Formula	Symmetry	Case	Method	Remark	Result	experimental value
BiScSe3	Pnma	-	r2SCAN	-	volume 27 Å^3/atom	-
Ag4SiO4	P42/n	-	r²SCAN+rVV10	-	net spin moment 0.0 μB/atom	-
Nb4MoSb4	I4/m	-	r2SCAN	-	density 8.29 g/cc; energy above the lowest-energy combination of other phases 11 meV per atom; cohesive energy of the solid 4.92 eV atom⁻¹; D(E<sub>F</sub>) 0.43 per eV per atom	-
BaMg2O3	Cmc21	no spin	r2SCAN	-	volume 15 Å^3/atom	-
Nb2Os	P42/mnm	-	r2SCAN	-	volume 17 Å^3/atom	-
ThGeS	No. 139	-	r²SCAN+rVV10	-	formation energy per atom -1.6 eV atom⁻¹	-
Cs<sub>3</sub>GeTe<sub>3</sub>(210)	No. 15	-	r²SCAN+rVV10	-	surface energy γ 0.3 J m-2	-
KVMoO<sub>6</sub>	No. 62	-	r2SCAN	-	energy cost of the most favourable interchange of two atoms of different species 0.08 eV	-
AlRuO<sub>4</sub>	No. 14	interstitial P atom (P<sub>i</sub>)	r2SCAN	may include the filling of a band, with the framework broken	binding energy (BE) of one additional P atom 4.77 eV	-
zincblende GaN	-	-	HSE06	-	calculated smallest direct band-gap energy E<sub>g</sub>,dir 3.05 eV; bandgap calculated with spin–orbit coupling (SOC) 3.04 eV	band gap 3.3 eV (zincblende, extrapolated to 0 K)
Zr<sub>2</sub>Zn<sub>2</sub>In	No. 65	-	r2SCAN	-	300 K resistivity of 8-nm-wide square nanowires calculated with the r²SCAN functional 45.3 μΩ·cm	-
AgZn<sub>2</sub>InPo<sub>4</sub>	No. 121	-	r²SCAN+rVV10	-	density 7.31 g/cc; cohesive energy of the solid 2.57 eV atom⁻¹	-
Zn<sub>15</sub>PtO<sub>16</sub>	No. 8	-	r²SCANh	-	net spin moment 0.0 μB/atom	-
TaTe5	Cmcm	-	r²SCAN+rVV10	-	G-modulus 12 GPa; tensile modulus 31 GPa	-
Cu<sub>2</sub>InAlS<sub>4</sub>(102)	No. 82	-	r²SCAN+rVV10	-	surface energy γ 0.8 J m-2	-
BeGeAs2	I-42d	-	r²SCAN+rVV10	-	average electron effective mass 0.36 m_e	-
BaMnS<sub>2</sub>	No. 62	-	r2SCAN	-	net spin moment 0.0 μB/atom	-
Er<sub>2</sub>RhAl<sub>4</sub>Ge<sub>2</sub>	No. 139	-	r2SCAN	-	volume 19 Å^3/atom	-
ZrP<sub>2</sub>O<sub>7</sub>	No. 58	-	HSE06	-	calculated E<sub>gap</sub> 6.1 eV	-
Ga<sub>2</sub>GeO<sub>5</sub>	No. 2	-	G0W0 with the Bethe-Salpeter equation (from r²SCAN)	-	lowest direct excitonic transition energy from G₀W₀ and the Bethe–Salpeter equation 5.17 eV; calculated electron–hole binding energy counted in the optical gap E<sub>opt</sub> 0.31 eV	-
Li<sub>2</sub>Pb<sub>2</sub>S<sub>3</sub>	No. 12	-	HSE06+D3	-	calculated smallest direct band-gap energy E<sub>g</sub>,dir 1.53 eV; density 5.96 g/cc; energy above the lowest-energy combination of other phases 43 meV per atom	-
Ba3SnP3	P21/c	-	r²SCAN+rVV10	-	incompressibility 42 GPa	-
CuPt-ordered InGaP<sub>2</sub>	No. 160	-	DD-r²SCANH with spin-orbit coupling	-	calculated E<sub>gap</sub> 1.6 eV	band gap 1.85 eV (CuPt-ordered, 298 K, ordered alloy, smallest gap observed)
Rh<sub>16</sub>W<sub>7</sub>SeO<sub>48</sub>	No. 69	-	r2SCAN	-	net spin moment 0.0 μB/atom	-
Ca<sub>2</sub>(O<sub>2</sub>)F<sub>2</sub>	No. 12	-	r²SCAN+rVV10	-	electron density-of-states effective mass 2.66 m_e; hole density-of-states effective mass 14.56 m_e; minimum CB to CB+1 separation ΔE<sub>min</sub> around the CBM 1.66 eV; m*<sub>e</sub> along the lightest axis 0.98 m_e; m*<sub>e</sub> along the heaviest axis 7.31 m_e; absolute CBM offset between spin channels 0.00 eV	-
ScInS3	Cmc21	-	r²SCAN, without spin-orbit coupling, over all directions	-	average electron effective mass 1.19 m_e	-
CoTe<sub>2</sub>	No. 164	-	r²SCAN+rVV10	-	incompressibility 54 GPa	-
GeSb<sub>4</sub>Te<sub>4</sub>	No. 164	-	r²SCAN+rVV10	-	net spin moment 0.0 μB/atom	-
Mg<sub>2</sub>Ni<sub>3</sub>O<sub>8</sub>	No. 12	Cu-on-Ni substitution (Cu<sub>Ni</sub>)	the study of a defect (r²SCAN, against HSE06's band edges)	-	defect formation energy for a midgap Fermi level, minimized over the allowed atomic chemical potentials 0.95 eV	-
SiTeS	No. 14	-	r2SCAN	-	high-frequency dielectric constant ε<sub>∞</sub> (r2SCAN) 5.71	-
MoSeS	P-3m1	Sn on Se's site	the study of a defect (r²SCAN+rVV10, against HSE06's band edges)	-	defect formation energy for a midgap Fermi level, minimized over the allowed atomic chemical potentials 1.44 eV	-
SrCa<sub>2</sub>Ag	No. 63	-	r2SCAN	-	G-modulus 7 GPa; tensile modulus 18 GPa	-